Computed values

[rev-vdW-DF2] reaction Mo(C6H6)* → Mo(cyclo[CCHCHCHCHCH])* + H* on Si-terminated Mo3Si(110) precovered with 17.7 Si per nm², simulation cell of 1.35 nm² in the surface plane (remark: this method missed its lab check on clean surfaces' barriers; the surface itself rearranges; the layer rearranges into a lower form than its reference; the barrier may be far too high, as the path may not begin at the reactant's lowest pose; the search may have missed a lower arrangement of the layer; the barrier may be too low, as DFT didn't follow the whole path): E_a,rev (from separately adsorbed products) = 1.71 eV
[r2SCAN-D4//ωB97X-D3(BJ)] gas-phase dissociative ionization e⁻ + LaCp2(SH) → LaCp2 + SH⁺ + 2 e⁻ (remark: not checked against measurements): 0 K thermochemical threshold energy = 14.28 eV
[rev-vdW-DF2//r2SCAN+rVV10] MnCl₂ in its bulk form (R-3m), etch reaction MnCl2(s) + PF3(g) → MnCl2(PF3)(g) (remark: only r2SCAN+rVV10 has a lab check's verdict): overall reaction energy, normalized per atom removed = 1.66 eV
[DFT-r2SCAN] bulk GaSb (F-43m) in which 1.56% of the antimony sites are occupied by silicon (impurity density 2.7×10²⁰ cm⁻³), ordered doping with neutral centers, lattice parameters constrained to undoped r2SCAN+rVV10 values, excluding spin-orbit coupling (remark: not checked against measurements): Fermi level position below the valence band maximum = 0.162 eV, height of the conduction-band minimum (CBM) above the Fermi energy = 0.665 eV